| crystal | space group | system | functional | remark | highest Γ-point phonon frequency [cm^-1] |
|---|---|---|---|---|---|
| intermetallic Ag4Al | Immm, no. 71 | - | r²SCAN | without LO-TO splitting | 210 |
| rubidium gold fluoride (RbAuF6) | R-3m, no. 166 | on the lattice of CsAuF6 | PET-MAD-S 1.6 (machine-learned potential) | without LO-TO splitting | 607 |
| intermetallic Cr3Ga | Fm-3m, no. 225 | - | MACE-MPA-0 (machine-learned potential) | without LO-TO splitting | 256 |
| nickel silver nitride (Ni3AgN) | Pm-3m, no. 221 | -1.5% biaxial strain in the (001) plane | GGA-PBEsol | without LO-TO splitting | 573 |